TiSi₃O₈ [Cmmm, orthorhombic], -2.4% biaxial strain in (100), no Poisson relaxation by DFT (LDA) -> calculated minimum direct band gap 1.774 eV
SnGe₃Se₃Te [Pm, monoclinic], +3.6% shear deformation between [100] and [010] by DFT (LDA) -> calculated minimum direct band gap 0.501 eV